LaIrSbO (space group P4/nmm), (101) surface, 7.6 Å film
functional: r2SCAN meta-GGA
N(E) within ~0.2 eV of E_F: 0.200 states/eV per atom

LaCo2Ga5 (space group Immm), (100) surface, 6.0 Å film
functional: DFT-LDA
N(E) within ~0.2 eV of E_F: 0.842 states/eV per atom

BaAg2AlSe4 (space group I222), (001) surface, 12.0 Å film
functional: r2SCAN meta-GGA
N(E) within ~0.2 eV of E_F: 0.330 states/eV per atom

HfZrO (space group P3m1), (11-20) surface, 6.5 Å film
functional: WC
N(E) within ~0.2 eV of E_F: 0.744 states/eV per atom

AuAsTe (space group C2/m)
functional: TM
N(E) within ~0.2 eV of E_F: 0.275 states/eV per atom

BaPt2Ga2 (space group P4/nmm), (100) surface, 6.7 Å film
functional: r2SCAN meta-GGA
remark: doubtful
N(E) within ~0.2 eV of E_F: 0.383 states/eV per atom

Nb2AuC (space group R3m), (11-20) surface, 4.7 Å film
functional: DFT (PBEsol)
N(E) within ~0.2 eV of E_F: 0.732 states/eV per atom

BaNiGe (space group Cmce), (001) surface, 11.6 Å film
functional: r2SCAN+rVV10
N(E) within ~0.2 eV of E_F: 0.919 states/eV per atom

YAlSi2 (space group P-3m1)
functional: MS1
N(E) within ~0.2 eV of E_F: 0.273 states/eV per atom

AuAg3 (space group C2/m), (010) surface, 5.7 Å film
functional: HSE06 hybrid DFT
N(E) within ~0.2 eV of E_F: 0.287 states/eV per atom

CaZnSn (space group P6_3mc), (10-10) surface, 4.0 Å film
functional: DFT (PBEsol)
N(E) within ~0.2 eV of E_F: 0.441 states/eV per atom

Sc6Sn2O (space group P-3m1), (0001) surface, 20.4 Å film
functional: r2SCAN meta-GGA
N(E) within ~0.2 eV of E_F: 1.181 states/eV per atom

SnSeTe (space group Pnma), (110) surface, 7.8 Å film
functional: DFT-LDA
N(E) within ~0.2 eV of E_F: 0.401 states/eV per atom

Ta3Al (space group Cmcm)
functional: HSE06 hybrid DFT
N(E) within ~0.2 eV of E_F: 0.320 states/eV per atom

TiNbMo (space group P3m1)
functional: r2SCAN+D3(BJ)-ATM+SOC
N(E) within ~0.2 eV of E_F: 1.107 states/eV per atom
avg. Fermi velocity v_F: 3.385 10⁵ m/s

Ti4AuAsN2 (space group P-6m2), (11-20) surface, 7.7 Å film
functional: BEEF-vdW
N(E) within ~0.2 eV of E_F: 0.583 states/eV per atom

Hf5Ru4Co (space group P4/mmm), (110) surface, 6.8 Å film
functional: r2SCAN meta-GGA
N(E) within ~0.2 eV of E_F: 0.657 states/eV per atom

Sr2LaRh (space group R3m), (11-20) surface, 10.4 Å film
functional: HSE06 hybrid DFT
N(E) within ~0.2 eV of E_F: 0.683 states/eV per atom

Zr4In2N (space group I4_1/amd), (101) surface, 8.7 Å film
functional: r2SCAN+D3(BJ)-ATM+SOC
N(E) within ~0.2 eV of E_F: 0.846 states/eV per atom

YV2Al4 (space group I4/mmm), (101) surface, 8.2 Å film
functional: SOGGA
N(E) within ~0.2 eV of E_F: 0.948 states/eV per atom

HfNb2MoC4 (space group C2/m), (010) surface, 4.7 Å film
functional: DFT (PBEsol)
N(E) within ~0.2 eV of E_F: 0.600 states/eV per atom

MgSc2Au2 (space group P4/mbm), (100) surface, 19.1 Å film
functional: BLYP
remark: doubtful: the cells may differ in a second way, such as a distortion that only some of them made, so their differences needn't come from the stated change
N(E) within ~0.2 eV of E_F: 0.792 states/eV per atom

Pt3Ni (space group R-3m), (11-20) surface, 8.2 Å film
functional: r2SCAN meta-GGA
N(E) within ~0.2 eV of E_F: 0.900 states/eV per atom
DOS spin polarization near E_F: -21.98 %
highest spin moment of any atom: 1.280 Bohr magnetons

Mo6Ni7 (space group R-3m), (10-11) surface, 4.0 Å film
functional: r2SCAN meta-GGA
N(E) within ~0.2 eV of E_F: 1.123 states/eV per atom

AgSn5Sb4 (space group I4/mmm)
functional: r2SCAN meta-GGA
N(E) within ~0.2 eV of E_F: 0.503 states/eV per atom

V10Mo (space group C2/m), (100) surface, 5.3 Å film
functional: DFT (PBEsol)
N(E) within ~0.2 eV of E_F: 1.532 states/eV per atom

CrNbCN (space group R3m), (11-20) surface, 9.2 Å film
functional: HSE12s
N(E) within ~0.2 eV of E_F: 0.114 states/eV per atom
DOS spin polarization near E_F: 20.88 %
highest spin moment of any atom: 2.480 Bohr magnetons

InSnBi, (100) film, about 9 Å thick, with Hg for the outermost In
functional: HSE06 hybrid DFT
N(E) within ~0.2 eV of E_F: 0.389 states/eV per atom

Hf2NiSi2 (space group P4/mbm)
functional: mBEEF
N(E) within ~0.2 eV of E_F: 0.370 states/eV per atom

BaInAs (space group Pnma), (001) surface, 9.5 Å film
functional: DFT (PBEsol)
N(E) within ~0.2 eV of E_F: 0.222 states/eV per atom

CrGa2S4 (space group P-3m1)
functional: r2SCAN+rVV10
N(E) within ~0.2 eV of E_F: 0.520 states/eV per atom
DOS spin polarization near E_F: 76.84 %
highest spin moment of any atom: 3.493 Bohr magnetons
orbital moment of the most magnetic element: -0.019 Bohr magnetons

Rh2NiGe (space group Fm-3m), (110) surface, 6.2 Å film
functional: DFT (PBEsol)
N(E) within ~0.2 eV of E_F: 1.159 states/eV per atom
DOS spin polarization near E_F: -33.27 %
highest spin moment of any atom: 0.722 Bohr magnetons